PBE gives InGa<sub>3</sub>Al<sub>2</sub>P<sub>6</sub> (No. 6) (uniaxially strained by +1.5% along [010]) a cell length a of 5.533 angstrom, a unit cell dimension b of 4.001 angstrom, a unit-cell edge length c of 11.85 angstrom, a mass density of 3.568 g cm⁻³, an average nearest-neighbor distance ⟨d<sub>NN</sub>⟩ of 2.398 angstrom and a smallest first-neighbour distance of indium of 2.536 angstrom.